First-principles data

r2SCAN + harmonic transition-state theory gives an O vacancy near the interface of orthorhombic Hf0.5Zr0.5O2(100) on amorphous Al2O3 (2.1 Å into the orthorhombic Hf0.5Zr0.5O2 from interface 1, total charge +1, reaction: H in the O vacancy → the vacancy + H on a nearby anion) (remark: one path at one site in one model; only H's modes are counted; no tunnelling; not checked against measurements) a k_f,H/k_f,D at 125 °C of 0.7 and a k_f,H/k_f,D at 400 °C of 1.0.

r2SCAN + harmonic transition-state theory gives a regular As-As bond near the interface of Al2O3 on As-terminated GaAs(001) (1.5 Å into the GaAs from interface 2, the lower As-terminated (001) face of GaAs against Al2O3, total charge 0, reaction: As-As + H2O → As-OH + H-As) (remark: one path at one site in one model; may include a change elsewhere in the stack; more than one step, with one saddle converged; only H's modes are counted, with one too many at the saddle; no tunnelling; not checked against measurements) a k_f,H/k_f,D at 125 °C of 2.7, a k_f,H/k_f,D at 400 °C of 1.7, a k_H/k_D for the reverse reaction at 125 °C of 1.3 and a k_H/k_D for the reverse reaction at 400 °C of 1.1.

r2SCAN + harmonic transition-state theory predicts that a Si dangling bond (backed by two Si and one Ge, a model of the Pb1 centre) near the interface of SiO2 on pseudomorphic Si0.75Ge0.25(001) with the in-plane lattice constant of Si (1.0 Å into the Si0.75Ge0.25 from interface 1, total charge 0, reaction: Si-H + HCl → Si-Cl + H2) (remark: one path at one site in one model; only H's modes are counted; no tunnelling; not checked against measurements) has a k_f,H/k_f,D at 125 °C of 1.8, a k_f,H/k_f,D at 400 °C of 1.6, a k_H/k_D for the reverse reaction at 125 °C of 1.9 and a k_H/k_D for the reverse reaction at 400 °C of 1.8.

r2SCAN+rVV10 + harmonic transition-state theory gives an O vacancy near the interface between amorphous SiO2 and monolayer MoS2, SiO2 on top (3.2 Å into the amorphous SiO2 from interface 1, total charge 0, reaction: Si-Si + H2 → Si-H + H-Si) (remark: one path at one site in one model; may include a change elsewhere in the stack; only H's modes are counted; no tunnelling; not checked against measurements) a k_f,H/k_f,D at 125 °C of 1.6, a k_f,H/k_f,D at 400 °C of 1.8, a k_H/k_D for the reverse reaction at 125 °C of 2.5 and a k_H/k_D for the reverse reaction at 400 °C of 1.9.

r2SCAN + harmonic transition-state theory gives trivalent Si (one dangling bond, neighbors Ge, O and Si) near the interface between SiO2 and (001)-oriented Si0.5Ge0.5 epitaxially strained to Si (0.7 Å into the Si0.5Ge0.5 from interface 2, total charge 0, reaction: Si-H → H in one of that atom's back bonds) (remark: one path at one site in one model; only H's modes are counted, with one too many at the saddle; no tunnelling; the same calculation in HSE06 missed its lab check) a k_f,H/k_f,D at 125 °C of 1.4 and a k_f,H/k_f,D at 400 °C of 1.2.

r2SCAN + harmonic transition-state theory predicts that a near-interface Si dangling bond with two Si and one Ge back-bonds in the HfO2/SiO2/Si-strained Si0.75Ge0.25(001) stack (0.4 Å into the Si0.75Ge0.25 from interface 1, the upper (001) face of Si0.75Ge0.25 against SiO2, total charge 0, reaction: Si-H + H2O → Si-OH + H2) (remark: one path at one site in one model; more than one step, with one saddle converged; only H's modes are counted; no tunnelling; not checked against measurements) has a k_f,H/k_f,D at 125 °C of 4.1 and a k_f,H/k_f,D at 400 °C of 2.6.